Calculated properties

complex of one oxygen vacancy and 2 hydrogen atoms near the a-La$_{2}$O$_{3}$/a-SiO$_{2}$ interface, a-La$_{2}$O$_{3}$ side of interface 1, d = 1.8 Å by HSE (remark: one site in one model; the passivant doesn't stay bonded at the defect; the defect moves or rebonds away from this site; includes a wider rearrangement of the stack; an unsure charge correction; its depth differs with its charge; this method missed its lab check) → +4/+2 CTL referenced to the VBM of amorphous La$_{2}$O$_{3}$ 2.90 eV